| Compound | Space group | Method | Result |
|---|---|---|---|
| MnCa5N5 | Pbcm | r2SCAN | avg. Bader vol. (Ca) 13.1 Å^3; avg. Bader vol. (Mn) 8.7 Å^3; avg. Bader vol. (N) 18.3 Å^3 |
| Zn2Mg15La2 | R-3m | r2SCAN | avg. Bader vol. (La) 30.2 Å^3; avg. Bader vol. (Mg) 13.2 Å^3; avg. Bader vol. (Zn) 32.6 Å^3 |
| Ca5Sb2As | Pnma | r²SCAN+rVV10 | avg. Bader vol. (Ca) 16.0 Å^3; avg. Bader vol. (Sb) 51.9 Å^3; avg. Bader vol. (As) 43.9 Å^3 |
| Cu2SrSi | Cmcm | r2SCAN | avg. Bader vol. (Sr) 18.4 Å^3; avg. Bader vol. (Cu) 18.9 Å^3; avg. Bader vol. (Si) 19.9 Å^3 |
| BiSc4SbTe2 | P2/m | r²SCAN+rVV10 | avg. Bader vol. (Sc) 12.5 Å^3; avg. Bader vol. (Bi) 39.4 Å^3; avg. Bader vol. (Sb) 38.4 Å^3; avg. Bader vol. (Te) 38.6 Å^3 |
| Ti3ON | R3c | r2SCAN | avg. Bader vol. (Ti) 11.5 Å^3; avg. Bader vol. (O) 9.7 Å^3; avg. Bader vol. (N) 11.4 Å^3 |
| C2H5KN3O3PS2 | P-1 | r²SCAN+rVV10 | avg. Bader vol. (S) 35.1 Å^3 |
| LaPt2Al4Si | P4/nmm | r2SCAN | avg. Bader vol. (La) 21.1 Å^3; avg. Bader vol. (Pt) 35.3 Å^3; avg. Bader vol. (Al) 7.6 Å^3; avg. Bader vol. (Si) 26.5 Å^3 |
| ZnRu2La2 | C2/c | r2SCAN | avg. Bader vol. (La) 22.4 Å^3; avg. Bader vol. (Ru) 23.0 Å^3; avg. Bader vol. (Zn) 17.7 Å^3 |
| ScAgP2O7 | C2 | r2SCAN | avg. Bader vol. (Ag) 18.3 Å^3; avg. Bader vol. (Sc) 8.5 Å^3; avg. Bader vol. (P) 2.8 Å^3; avg. Bader vol. (O) 14.4 Å^3 |
| AgPdBa | P-6m2 | r2SCAN | avg. Bader vol. (Ba) 27.6 Å^3; avg. Bader vol. (Pd) 28.7 Å^3; avg. Bader vol. (Ag) 27.0 Å^3 |
| RhClF8 | P-1 | r²SCAN+rVV10 | avg. Bader vol. (Rh) 9.6 Å^3; avg. Bader vol. (Cl) 13.6 Å^3; avg. Bader vol. (F) 13.8 Å^3 |
| Sn2Mg5La | Immm | r2SCAN | avg. Bader vol. (La) 28.5 Å^3; avg. Bader vol. (Mg) 11.5 Å^3; avg. Bader vol. (Sn) 54.2 Å^3 |
| InMoSc2C | P4/mmm | r2SCAN | avg. Bader vol. (Sc) 11.0 Å^3; avg. Bader vol. (Mo) 20.5 Å^3; avg. Bader vol. (In) 29.5 Å^3; avg. Bader vol. (C) 13.9 Å^3 |
| Pt12Mg3Sb | P4/mmm | r2SCAN | avg. Bader vol. (Mg) 4.9 Å^3; avg. Bader vol. (Pt) 18.2 Å^3; avg. Bader vol. (Sb) 14.9 Å^3 |
| La3AgZn | Cmcm | r2SCAN | avg. Bader vol. (La) 29.1 Å^3; avg. Bader vol. (Ag) 31.1 Å^3; avg. Bader vol. (Zn) 28.8 Å^3 |
| Zn4AgCa | F-43m | r2SCAN | avg. Bader vol. (Ca) 13.0 Å^3; avg. Bader vol. (Ag) 21.9 Å^3; avg. Bader vol. (Zn) 16.8 Å^3 |
| Co3Cs4F10 | P-1 | r²SCAN+U | avg. Bader vol. (Cs) 33.8 Å^3; avg. Bader vol. (Co) 9.2 Å^3; avg. Bader vol. (F) 14.8 Å^3 |
| La2PoO2 | I4/mmm | r2SCAN | avg. Bader vol. (La) 20.7 Å^3; avg. Bader vol. (Po) 46.4 Å^3; avg. Bader vol. (O) 14.0 Å^3 |
| Au11MgSr | C2/m | r2SCAN | avg. Bader vol. (Sr) 18.1 Å^3; avg. Bader vol. (Mg) 5.3 Å^3; avg. Bader vol. (Au) 20.7 Å^3 |
| TiIn3Sc3S8 | R-3m | r2SCAN | avg. Bader vol. (Sc) 10.1 Å^3; avg. Bader vol. (In) 26.3 Å^3; avg. Bader vol. (Ti) 9.1 Å^3; avg. Bader vol. (S) 27.7 Å^3 |
| C26H28N4O10 | P-1 | r²SCAN+rVV10 | avg. Bader vol. (C) 8.1 Å^3; avg. Bader vol. (H) 5.8 Å^3; avg. Bader vol. (O) 17.8 Å^3; avg. Bader vol. (N) 11.5 Å^3 |
| BaAuSeF | Cmme | r2SCAN | avg. Bader vol. (Ba) 24.8 Å^3; avg. Bader vol. (Au) 24.8 Å^3; avg. Bader vol. (Se) 30.0 Å^3; avg. Bader vol. (F) 15.0 Å^3 |
| GaCo4CuSe8 | F-43m | r2SCAN | avg. Bader vol. (Cu) 15.5 Å^3; avg. Bader vol. (Co) 10.3 Å^3; avg. Bader vol. (Ga) 15.1 Å^3; avg. Bader vol. (Se) 23.0 Å^3 |